Calculated properties

crystal, space group, functional, result
3R-TaS₂, -, r2SCAN+rVV10, mean Bader charge (Ta) 1.86 e; mean Bader charge (S) -0.93 e
Ga₃Zn₄PdY₂, P4̄m2, r²SCAN, resistivity times mean free path along worst axis 15.4 ×10⁻¹⁶ Ω m²
RhY₂GeSi, C2/m, r²SCAN, volume 20.3 Å³ per atom
NiCs₂H₆, Fm3̄m, r²SCAN, shear modulus 5.9 GPa; Young's modulus 15.5 GPa; Poisson ratio 0.32; density 3.24 g/cm³; hydrostatic bulk modulus 14.4 GPa; universal anisotropy index 0.00